Task: estimate the r2SCAN result for rhombohedral TaMo<sub>6</sub> (R-3).
Answer: intraband plasma frequency 7.23 eV, root-mean-square Fermi velocity 8.13 ×10⁵ m/s, interconnect figure of merit ρλ 8.08 ×10⁻¹⁶ Ω m², min. plasma freq. 7.13 eV, maximum plasma frequency 7.42 eV and figure of merit ρλ along the optimal transport axis 7.41 ×10⁻¹⁶ Ω m²

Task: estimate the r2SCAN result for tetragonal CaY<sub>2</sub>Cu<sub>3</sub> (P4/mmm).
Answer: intraband plasma frequency 4.87 eV, root-mean-square Fermi velocity 5.64 ×10⁵ m/s, interconnect figure of merit ρλ 12.5 ×10⁻¹⁶ Ω m², min. plasma freq. 4.07 eV, maximum plasma frequency 5.23 eV and figure of merit ρλ along the optimal transport axis 11.0 ×10⁻¹⁶ Ω m²